First-principles data

Within GW (G₀W₀@r²SCAN), the silver zinc gallium telluride AgZn2GaTe4 (space group I-42m) is found to have a theoretical VBM–CBM gap of 1.9 eV. Within LDA, Ga3Al (space group Pm-3m) is found to have a theoretical VBM–CBM gap of 0.0 eV. Within TPSSh, ordered AlAs0.5Sb0.5 (space group R3m) (+1% [0001] uniaxial strain) is found to have a theoretical VBM–CBM gap of 1.2 eV. the yttrium gallium vanadium oxide YGaV2O8 (space group I-4) was studied in HSE06, where its theoretical VBM–CBM gap equals 3.4 eV. the copper yttrium selenide CuYSe2 (space group P3m1) was studied in r2SCAN, where its theoretical VBM–CBM gap equals 0.6 eV. AgPdSn (space group Amm2) (on the lattice of AgInSn) was studied in HISS, where its theoretical VBM–CBM gap equals 0.0 eV. the barium calcium cadmium oxide BaCaCdO3 (space group Cmcm) was studied in r²SCAN0, where its theoretical VBM–CBM gap equals 4.5 eV. ordered Sr0.25Ca0.75O (space group P-43m) was studied in r2SCAN, where its theoretical VBM–CBM gap equals 3.4 eV. When CdS (P63mc) is measured, the band gap is 2.42 eV (wurtzite, at Γ). Within r2SCAN, wurtzite CdS (space group P6_3mc) is found to have a theoretical VBM–CBM gap of 1.6 eV. Within B3PW91, ordered Zn0.4Cd0.6Se0.4Te0.6 (space group Imm2) (at a pressure of 2 GPa) is found to have a theoretical VBM–CBM gap of 1.9 eV. Experimentally, CuInS0.5Se1.5 (alloy, I-42d) has a band gap of 1.0 eV (film, spray pyrolysis). ordered CuInS0.5Se1.5 (space group C2) was studied in HISS+SOC, where its theoretical VBM–CBM gap equals 1.4 eV. Measurements on AgBr (Fm-3m) find a band gap of 2.6 eV (NaCl structure, 298 K). rock-salt AgBr was studied in HSE06, where its theoretical VBM–CBM gap equals 1.8 eV. Within HSE12, ordered Nb0.5Ta0.5Mo2 (space group Cmm2) is found to have a theoretical VBM–CBM gap of 0.0 eV. Within PBEsol, Mg2SeTe (space group P3m1) (at 3 GPa) is found to have a theoretical VBM–CBM gap of 1.9 eV. Within LDA, the sodium lithium calcium phosphide Na2Li2CaP2 (space group R-3m) (-2.4% [1-100] uniaxial strain, lateral dimensions fixed) is found to have a theoretical VBM–CBM gap of 1.0 eV. the Zr-Ag-Ga compound ZrAgGa2 (space group P4/mmm) (at a pressure of 1.5 GPa) was studied in HISS, where its theoretical VBM–CBM gap equals 0.0 eV. ordered Cd0.2Zn0.8O (space group R3m) was studied in revPBE0+SOC, where its theoretical VBM–CBM gap equals 2.5 eV. CaYAsS (space group R3m) was studied in revPBE0, where its theoretical VBM–CBM gap equals 1.7 eV. the platinum palladium nickel silicide PtPdNi2Si2 (space group P4mm) was studied in LAK, where its theoretical VBM–CBM gap equals 0.0 eV. the scandium yttrium aluminum nitride ScYAl2N4 (space group P2/m) (constrained to the ScInAl2N4 lattice) was studied in HSE06, where its theoretical VBM–CBM gap equals 1.6 eV. Within vdW-DF3-opt2, the Ru-Pt-Ni compound Ru2PtNi (space group Cmmm) (biaxial ε_∥ = +1.6%, (100) plane) is found to have a theoretical VBM–CBM gap of 0.0 eV. Within HSE06, the magnesium gold gallium selenide Mg2AuGaSe4 (space group I-42m) (at a pressure of 6 GPa) is found to have a theoretical VBM–CBM gap of 2.2 eV. the Rh-Zn-Al compound Rh2ZnAl (space group Fm-3m) (+2% [001] uniaxial strain, lateral dimensions fixed) was studied in LDA, where its theoretical VBM–CBM gap equals 0.0 eV. Within HISS, Hf3TaCN3 (space group Pmm2) is found to have a theoretical VBM–CBM gap of 0.0 eV. PdSeO4 (space group C2/c) was studied in HSE06, where its theoretical VBM–CBM gap equals 3.4 eV. FrNa2AsS4 (space group I-42m) (+2.25% (100) biaxial strain, out-of-plane dimension fixed) was studied in HSE06, where its theoretical VBM–CBM gap equals 3.3 eV. Within r²SCAN0, BeZnTe2 (space group R3m) (+2.4% biaxial strain in the (0001) plane, other dimensions held) is found to have a theoretical VBM–CBM gap of 3.7 eV. Within HSE06, MgBe5S2Te4 (space group P3m1) (+3% uniaxial strain along [0001]) is found to have a theoretical VBM–CBM gap of 1.3 eV. SiC2N4 (space group Pn-3m) was studied in N12-SX, where its theoretical VBM–CBM gap equals 5.8 eV. the lanthanum rhodium aluminum silicide LaRhAl4Si2 (space group P4/mmm) (constrained to the SrRhAl4Si2 lattice) was studied in LDA, where its theoretical VBM–CBM gap equals 0.0 eV. Within B3PW91, the gallium aluminum arsenide GaAl2As3 (space group C222) (constrained to the GaAl2P3 lattice) is found to have a theoretical VBM–CBM gap of 2.3 eV. Within SCAN, Be2SSe (space group P-4m2) (at 4.5 GPa) is found to have a theoretical VBM–CBM gap of 2.8 eV.